Calculated properties

compound	symmetry	method	density of states at the Fermi energy [per eV per atom]
La₂YScO	P4/mmm, #123	r²SCAN+rVV10	0.70
Y₃As₂S	P3̄m1, #164	r2SCAN meta-GGA	0.25
CaRhIrSi₂	I4̄m2, #119	r2SCAN meta-GGA	0.26
SmPtGe	Pmmn, #59	r2SCAN meta-GGA	0.30
ScTa5C6	C2/m	r2SCAN meta-GGA	0.26
Ba₂ScSnTe₅	Cmc2₁, #36	r²SCAN+rVV10	0.29
CaSc5Au6	Immm	r2SCAN meta-GGA	0.59
Sc₂Rh₃Pd₃	Pmmm, #47	r2SCAN meta-GGA	0.90